According to PBEsol ΔSCF on r2SCAN+rVV10 geometries, a surface Ti atom (bonded to 5 O, and to N of the adsorbate; 1.5 Å below the adsorbate-free surface's top heavy atom) beside intact adsorbed SiMe2(NMe2)2 on hydroxylated (001) face of anatase-phase TiO2 bearing 4.7 terminal OH groups per square nanometer (adsorbed at a surface density of 0.78 × 10¹⁴ per cm²) (remark: its lab check passed, but had no case like this; the real surface's full reconstruction is left out; at best metastable, as a reacted form is lower; less sure, as electrons probably drifted into a level that the hole pulls down; less sure for a transition metal in a compound) has a ΔE_B(Ti 2p3/2) relative to the substrate line of -0.14 eV.